Simulation summary

We ran r2SCAN+rVV10 on monoclinic AuAsSe (Cm) (temperature: 300 K) (remark: metallic, and in good metals electrons carry most of the heat; the lattice part leaves out scattering by electrons, so may be too high) and found that its lattice thermal conductivity κ_L of an individual 100 nm crystallite along the a axis is 1.1 W m⁻¹ K⁻¹, its lattice thermal conductivity κ_L of an individual 100 nm crystallite along the b axis is 13 W m⁻¹ K⁻¹ and its lattice thermal conductivity along the c axis within a single 100 nm grain is 5.0 W m⁻¹ K⁻¹.